Ru(0001) surface with a monolayer of hydrogen adsorbed at fcc hollow sites, surface Ru atom (bonded to 2 H and 9 Ru, and to Hf of the adsorbate; level with the adsorbate-free surface's top heavy atom; one of 2 alike) beside intact adsorbed Hf(NMe2)4, coverage 0.99 per nm² by r2SCAN on r2SCAN+rVV10 geometries (remark: partly dissociated, with a bond stretched by over 18%; a bond of the surface opens) -> Bader charge of Ru (ground state) -0.09 e, Bader charge of Ru (with the core hole, counting its charge) -0.37 e